formula, system, functional, remark, length of the newly formed F-Ti bond in the product [Å], length of the newly formed Mo-O bond in the product [Å]
clean (110) facet of rutile-structured TiO2, "ligand transfer O* + MoF6 → O-MoF5* + F*, which hands F to a top Ti atom (originally bonded to 5 O), surface unit cell of 1.15 nm²", r2SCAN+rVV10, sensitive to the slab's thickness, 1.75, 1.84